HSE06 ΔSCF on r2SCAN geometries gives a Zn atom (neighbours O at 1.93, 2.03 and 2.06 Å; H at 1.72 Å; nearest metal Ga at 2.78 Å; 1.72 Å from the defect) at an O vacancy holding one H (charge -1; as H on metal; the missing O was bonded to 2 In and 2 Zn; nearest metals Zn at 1.9 Å, In at 2.0 Å, In at 2.5 Å, Zn at 2.8 Å and In at 3.5 Å) in a-InGaZnO₄ (cooling rate 270 K/ps) (remark: not checked against measurements; a learned potential made the glass; metals trap two of the electrons, and in HSE06 such forms are almost never as stable as charge +1; includes a lasting rearrangement of the glass; without the cell's charged background, about 0.2 eV higher per unit of positive charge) a Zn 2p XPS binding energy shift vs. the mean over Zn atoms in the defect-free film of 0.68 eV.